{"compound": "Sr2IrPt3In4", "space_group": "P-4m2", "system": "on the lattice of Sr2IrPt3Al4", "method": "PBEsol", "remark": "doubtful", "electronic DOS in a window of about ±0.2 eV centered on the Fermi energy [states/eV per atom]": 0.386}
{"compound": "intermetallic Cd₄IrAuIn₂", "space_group": "#187", "method": "PBEsol", "electronic DOS in a window of about ±0.2 eV centered on the Fermi energy [states/eV per atom]": 0.253}